DFT results

r2SCAN predicts that a (0 1 0)-oriented monoclinic BiSn2Co3VTaTi surface (Cm, monoclinic) (spin-unpolarized) has a surface energy of 2.02 J/m².

a learned potential, on slabs that it relaxed and DFT didn't gives monoclinic SnZrO4 (P2/c, monoclinic) a mean surface energy of the equilibrium shape, from slabs that a learned potential relaxed and DFT didn't of 1.60 J/m², a share of the equilibrium shape on its main form of face, from slabs that a learned potential relaxed and DFT didn't of 29 %, a flatness of the equilibrium shape, from slabs that a learned potential relaxed and DFT didn't of 1.06, an elongation of the equilibrium shape, from slabs that a learned potential relaxed and DFT didn't of 1.06 and a sphericity of the equilibrium shape, from slabs that a learned potential relaxed and DFT didn't of 0.94.

r2SCAN predicts that tetragonal Al8Fe4Zr (I4/mmm, tetragonal) has a shear modulus of 95 GPa and a Young's modulus of 228 GPa.

r2SCAN predicts that a (1 1 0)-oriented tetragonal Pt8V surface (I4/mmm, tetragonal) has a surface energy of 1.87 J/m².

r2SCAN+rVV10 gives orthorhombic Be3Se2S (Imm2, orthorhombic) a calculated band gap of 3.06 eV.

r2SCAN+rVV10 gives tetragonal SnGe6Si (I-4, tetragonal) a shear modulus of 51 GPa and a Young's modulus of 124 GPa.

r2SCAN gives Ta3Au2C2 (R-3m) a bulk modulus of 220 GPa.

LDA gives Pt4In3Ge4 (R-3m) a shear modulus of 26 GPa and a Young's modulus of 74 GPa.

r2SCAN+rVV10 gives Ra2Ba2O(O2)3 (Cmmm) a volume of 18.6 Å³ per atom.

HSE06 gives orthorhombic U2MnO6 (Immm, orthorhombic) a formation energy of -3.17 eV per atom.

HSE06 predicts that RbTi2O4F (Pna21) has a formation energy of -3.05 eV per atom.

r2SCAN gives triclinic Ta4Mg5O15 (P1, triclinic) a shear modulus of 95 GPa and a Young's modulus of 242 GPa.

r2SCAN gives cubic Co4LiP12 (Im-3, cubic) a volume of 13.5 Å³ per atom.

r2SCAN+rVV10 predicts that orthorhombic ZrCl4 (P2_12_12, orthorhombic) (remark: with most of the surface rearranged) has a mean surface energy of the equilibrium shape of 0.12 J/m², a share of the equilibrium shape on its main form of face of 37 %, a flatness of the equilibrium shape of 1.01, an elongation of the equilibrium shape of 1.34, a sphericity of the equilibrium shape of 0.85 and a formation energy of a 5 nm particle of -2.101 eV per atom.

r2SCAN gives Y6Hf12Ga4N9 (C2/m) a shear modulus of 105 GPa and a Young's modulus of 257 GPa.

HSE06 gives KCu2NbS4 (Ama2) a formation energy of -0.97 eV per atom.

r2SCAN predicts that triclinic Co4Y12H (P1, triclinic) has a largest atomic moment of 0.99 μB, a magnetisation of 0.00 T and a size of the spin polarisation at Fermi level of 1 %.

r2SCAN predicts that hexagonal Re2AuPdN4 (P-6m2, hexagonal) has a formation energy of -0.10 eV per atom.

r2SCAN predicts that orthorhombic Re2ZrHo2Si3 (Cmcm, orthorhombic) has a shear modulus of 70 GPa and a Young's modulus of 180 GPa.

HSE06 predicts that rhombohedral Sn3Na4GeP4 (R3m, rhombohedral) has a calculated band gap of 0.96 eV.

r2SCAN predicts that rhombohedral H7Si14C14O3 (R-3, rhombohedral) has a shear modulus of 54 GPa and a Young's modulus of 128 GPa.

r2SCAN predicts that HgMoO4 (C2/c) has a formation energy of -1.58 eV per atom.

HSE06 gives galenobismutite (Bi2PbS4) a calculated band gap of 1.59 eV.

r2SCAN gives the (10-10) surface of Ti2Co3Si (P63/mmc) a surface energy of 2.70 J/m².